- Hf$_2$ZrS$_2$Se$_2$Te$_2$ [C2, No. 5]: LDA (remark: doubtful: it includes the strain energy of another functional's geometry) formation energy referenced to the C2 phases of Hf$_3$S$_2$Se$_2$Te$_2$ and Zr$_3$S$_2$Se$_2$Te$_2$ 0.820 meV/atom